Computed values

At the r2SCAN+U level, triclinic Ba$_7$CaCr$_8$F$_{40}$ (space group P1) (remark: the magnetic order is undecided) shows a net magnetization of 0.0 μ_B/atom.
According to r2SCAN meta-GGA, CoOs (space group Pmma) has a shear modulus of 157 GPa and a Young's modulus of 400 GPa.
According to r2SCAN meta-GGA, monoclinic Sc$_4$ZrN$_5$ (space group C2/m) has a density of 4.93 g cm⁻³, an energy relative to competing phases of 2 meV atom⁻¹, a cohesive energy of the solid of 6.75 eV per atom and an electronic density of states at the Fermi level N(E$_F$) of 0.14 per eV per atom.
At the r2SCAN meta-GGA level, RuPt7 (space group Fm-3m) shows a ΔH$_f$ of 0.0 eV per atom.